{"compound": "NbC", "space_group": "F-43m", "system": "(110) surface, 3.4 Å film", "method": "DFT-LDA", "density of states within about 0.2 eV of the Fermi level [states/eV per atom]": 1.016}
{"compound": "ordered Sn0.25Ge0.75(100) surface", "space_group": "No. 31", "system": "4.2 Å film with H-terminated surfaces", "method": "DFT (PBE)", "ionization potential [eV]": 5.4}
{"compound": "ordered Al0.75In0.25P0.25As0.5Sb0.25", "space_group": "No. 38", "method": "DFT-LDA", "density of states within about 0.4 eV of the Fermi level [states/eV per atom]": 0.384}
{"compound": "HfNbCN", "space_group": "R3m", "system": "(11-20) surface, 9.6 Å film", "method": "DFT (PBE)", "surface energy [J/m²]": 2.8}
{"compound": "6R-TaS2", "method": "optB88-vdW", "density of states within about 0.4 eV of the Fermi level [states/eV per atom]": 0.524}
{"compound": "Nb2Se3", "space_group": "No. 11", "method": "r2SCAN meta-GGA", "density of states within about 0.2 eV of the Fermi level [states/eV per atom]": 0.463}
{"compound": "TaReS4", "space_group": "No. 6", "method": "PBE+D3(BJ)", "lattice constant a [Å]": 5.507, "lattice constant b [Å]": 3.182, "lattice constant c [Å]": 6.305, "density [g/cm³]": 7.800, "mean distance to the nearest neighbour [Å]": 2.401, "β of the conventional cell [°]": 107.4}
{"compound": "Cd3SSeTe", "space_group": "P3m1", "system": "(11-20) surface, 8.8 Å film", "method": "PBEsol+D3(BJ)", "ionization potential [eV]": 5.6}
{"compound": "Sb2Te3", "space_group": "R-3m", "system": "sheet, 1 layer", "method": "r2SCAN+rVV10", "electron affinity [eV]": 4.1}
{"compound": "rutile TiO2(100) surface", "space_group": "No. 136", "system": "film 9.2 angstroms in thickness", "method": "DFT (PBEsol)", "surface energy [J/m²]": 0.8, "experiment": "TiO2 (rutile, P42/mnm): mean surface energy 2.2 J/m² (anhydrous surface)"}
{"compound": "In3GaP4", "space_group": "Cm", "system": "(010) surface, 8.1 Å film", "method": "DFT (PBEsol)", "electron affinity [eV]": 3.8}
{"compound": "B2 HfRu", "space_group": "Pm-3m", "system": "(110) surface, 9.1 Å film", "method": "vdW-DF-cx", "work function [eV]": 4.1}